Computed values

hexagonal GaN, W interstitial, charge 0, atom: N with 1 W at 1.81 Å and 2 Ga at 1.86 to 1.98 Å, 1.8 Å from the defect by r2SCAN ΔSCF (remark: such values missed their lab check; metastable, as the same atoms form a lower defect) → N 1s BE shift vs. pristine crystal -0.67 eV, initial-state term of ΔE_B(N 1s) (defective minus perfect crystal) -0.41 eV, final-state contribution to the N 1s core-level shift relative to the perfect crystal -0.26 eV
4H-SiC(0001), with one F on each top Si atom, etch step (*C)3SiF + F(g) → (*C)2SiF2 + *C• (F• breaking the Si-C back bond, from the Si side), 0.98 nm² cell by r2SCAN+rVV10 (remark: on the hexagonally stacked one of this polytype's two terraces) → Bader charge of the reacting C atom at the transition state -2.89 e, Bader charge of the reacting Si atom at the transition state 3.04 e, Bader charge of the reacting F atom at the transition state -0.29 e
Ti(NMe2)4 adsorbed on Si(110), with one H on each top Si atom, not dissociated, surface concentration 0.80E14 cm-2 by HSE06-D3//r2SCAN+rVV10 (remark: not checked against measurements) → energy of adsorption, negative when adsorption is favorable -0.68 eV
a bilayer of ZrSSe (Se-Zr-S from the bottom) on SnSe2 in AbC AbC stacking, sites lettered from the bottom, anions in capitals, strained to a common lattice by DFT-LDA (remark: not checked against measurements) → calculated VBM–CBM gap 0.45 eV
Ti2N (space group P42/mnm), interstitial I, most stable site, I next to 8 Ti and 3 N, host Ti/N displaced off the lattice sites by DFT (r2SCAN) → Bader charge on I -0.97 e, V_Bader(I) 23.5 Å^3
the reaction Cu(hfac)(cod)* → Cu(hfac)* + cod* on Al-terminated θ-CuAl2(001) precovered with 3.8 C2H5 per nm², 1.83 nm² cell, cod: 1,5-cyclooctadiene, hfac: hexafluoroacetylacetonate by optB88-vdW//rev-vdW-DF2 (remark: the same calculation in rev-vdW-DF2 missed its lab check on clean surfaces' barriers; the surface itself rearranges; the layer rearranges into a higher form than its reference, and a lower one may exist; further bonds break past the saddle) → E_TS − E(gas-phase reactant) -2.33 eV
gaseous TiCl3(NHMe), name: trichloro(methylamido)titanium by G0W0@ωB97X-D3(BJ)//ωB97X-D3(BJ) (remark: not checked against measurements) → ionization energy of occupied level 7, counted from the highest, degenerate levels grouped 12.9 eV, ionization energy of occupied level 8, counted from the highest, degenerate levels grouped 13.3 eV, ionization energy of occupied level 9, counted from the highest, degenerate levels grouped 13.4 eV, ionization energy of occupied level 10, counted from the highest, degenerate levels grouped 15.4 eV, ionization energy of occupied level 11, counted from the highest, degenerate levels grouped 15.8 eV, ionization energy of occupied level 12, counted from the highest, degenerate levels grouped 17.2 eV
non-crystalline TiSi2O6, reaction Si-O + NH3 → Si-NH2 + H-O of one molecule with one Si-O bond, one typical bond, r = 1.63 Å, θ(Si–O–Si) = 126°, nearest neighbors of attacked Si: 4 O, of leaving O: 2 Si by rev-vdW-DF2 on r2SCAN+rVV10 geometries (remark: barely checked against measurements; a learned potential made the glass; other bonds change too; probably about 0.2 eV too low, to judge by coupled cluster on molecules; the search is unsure in glasses with a metal; includes the molecule's move from another atom, where it may react more easily) → activation energy relative to the molecule's lowest-energy state next to the bond 2.23 eV